Simulation summary

When BaNa2GeSSe3 (space group Cm) is calculated with DFT-HSE06, the calculated bandgap energy is 2.79 eV.